Calculated properties

compound, symmetry, system, theory, remark, result
Hf2ZrTiN4, P-6m2, -, hybrid DFT (HSE06), -, volume 11 Å³ per atom
Ti4CN3, R-3m, -, DFT-PBEsol, -, lattice constant a 2.988 Å; lattice constant c 29.30 Å; density 5.398 g/cm³; mean distance to the nearest neighbour 2.107 Å
WNi4, I4/m, -, DFT-PBEsol, -, formation energy -0.1 eV per atom
K2NaRhI4Br2, C2/m, -, DFT-PBEsol, doubtful, mean electron effective mass 0.81 electron masses
Mg2Sc2MoWO8, C2/m, -0.75% uniaxial strain along [010], DFT-PBEsol, not the ground state, lowest optical phonon at the zone centre (negative if imaginary) -366.5 cm⁻¹
CuInSn, P63mc, -, DFT-PBEsol, -, bulk modulus 66 GPa
Cd3ZnS3Se, P3m1, -, HSE12, -, calculated smallest direct gap 2.123 eV
RhPt, P4/nmm, -, DFT-PBEsol, -, "resistivity times mean free path, ρλ (in the basal plane) 3.921 10⁻¹⁶ Ω m²; resistivity times mean free path, ρλ (along c) 5.480 10⁻¹⁶ Ω m²"